We ran PBE on a (010) slab of orthorhombic Al$_{2}$PtCa (space group No. 63) and found that its WF is 2.58 eV. We ran r2SCAN on the (100) surface of AcPt2Pb2 (space group P4/nmm) and found that its WF is 3.55 eV. We ran r2SCAN on a (001) slab of tetragonal NiSmGe (space group No. 129) (spin-unpolarized) and found that its WF is 2.34 eV. When a (0001) slab of C40 chromium disilicide (spin-unpolarized) is calculated with r2SCAN, the WF is 4.17 eV. In experiments on CrSi2 (P6222), the work function is 3.7 eV. When a (100) slab of orthorhombic NiTmGe$_{3}$ (space group No. 65) (spin-unpolarized) is calculated with r2SCAN, the WF is 4.34 eV. When a (100) slab of cubic BiPdZr (space group No. 216) is calculated with r2SCAN+rVV10, the WF is 4.00 eV. When a (10$\bar{1}$1) slab of hexagonal BiAgBa (space group No. 194) is calculated with PBE, the WF is 2.72 eV. When a (011) slab of orthorhombic NiAcGe$_{2}$ (space group No. 59) (spin-unpolarized) is calculated with r2SCAN, the WF is 3.91 eV. When a (110) slab of cubic InPt$_{4}$La (space group No. 216) is calculated with PBE, the WF is 3.98 eV. We ran r2SCAN+rVV10 on a (001) slab of tetragonal AlIrBa (space group No. 129) and found that its WF is 2.39 eV. We ran r2SCAN on a (210) slab of CsCl-type GaIr (space group No. 221) and found that its WF is 4.73 eV. We ran PBE on the (0001) surface of CsAl7 (space group R-3m) and found that its WF is 2.39 eV. We ran PBE on a (11$\bar{2}$0) slab of hexagonal NiBa (space group No. 194) (spin-unpolarized) and found that its WF is 2.38 eV. When a (110) slab of silicon-I is calculated with r2SCAN, the WF is 5.19 eV. Experiment gives it a work function of 4.7 eV (single crystal, (110) face, clean reconstructed surface). We ran r2SCAN on a (110) slab of cubic BeIr (space group No. 221) and found that its WF is 5.18 eV. We ran PBE on a (211) slab of cubic AuSr (space group No. 221) and found that its WF is 2.64 eV. When the (010) surface of Zr2Ga2SiTe (space group Cmcm) is calculated with r2SCAN+rVV10, the WF is 4.77 eV. We ran r2SCAN on a (112) slab of tetragonal Ni$_{2}$LaSi$_{2}$ (space group No. 139) (spin-unpolarized) and found that its WF is 3.83 eV. We ran r2SCAN+rVV10 on a (001) slab of tetragonal BiTa$_{6}$ (space group No. 129) and found that its WF is 4.28 eV. We ran PBE on a (10$\bar{1}$2) slab of NiAs-type titanium monosulfide and found that its WF is 3.60 eV. When a (103) slab of tetragonal CdHf$_{2}$ (space group No. 139) is calculated with r2SCAN+rVV10, the WF is 4.44 eV. We ran r2SCAN on a (120) slab of orthorhombic Ir$_{12}$Lu$_{11}$Sr (space group No. 65) and found that its WF is 3.78 eV. When a (110) slab of orthorhombic Cu$_{2}$Mg$_{3}$Sb$_{3}$ (space group No. 44) is calculated with r2SCAN, the WF is 4.43 eV. We ran r2SCAN on a (010) slab of orthorhombic PtBa (space group No. 63) and found that its WF is 2.02 eV. We ran PBE on a (001) slab of tetragonal CeLa (space group No. 129) and found that its WF is 2.88 eV. When the (10-14) surface of BaCu2Ga (space group R-3m) is calculated with PBE, the WF is 2.77 eV. We ran PBE on a (102) slab of L10 ZnPt and found that its WF is 4.57 eV. We ran PBE on a (111) slab of tetragonal Hf$_{2}$MgLiGe$_{2}$ (space group No. 115) and found that its WF is 4.12 eV. When a (113) slab of tetragonal Al$_{3}$AuIr$_{5}$Zr (space group No. 123) is calculated with r2SCAN, the WF is 4.55 eV. When the (010) surface of PtP2 (space group Pnnm) is calculated with r2SCAN, the WF is 5.25 eV. We ran r2SCAN on a (001) slab of tetragonal Ru$_{3}$Ta$_{6}$Y (space group No. 123) and found that its WF is 2.39 eV. When the (001) surface of PdPt4SnP (space group P4/mmm) is calculated with r2SCAN, the WF is 5.64 eV.